Calculated properties

When the orthorhombic Pb2SnS3 (110) surface [Pmmn, orthorhombic] (11.7 Å film) is calculated with LDA (remark: doubtful: it includes the strain energy of another functional's geometry), the surface formation energy is 0.38 J/m2.
When the monoclinic Sr2ZnNBi (010) surface [P2_1/m, monoclinic] (8.4 Å film) is calculated with SCAN+rVV10 (remark: doubtful: it includes the strain energy of another functional's geometry), the surface formation energy is 0.89 J/m2.
When the rhombohedral CsO3Br (11-20) surface [R3m, rhombohedral] (6.4 Å film) is calculated with HSE, the surface formation energy is 0.13 J/m2.
We ran r²SCAN on the cubic cobalt phosphoselenide (001) surface [P2_13, cubic] (5.5 Å film) and found that its surface formation energy is 0.53 J/m2.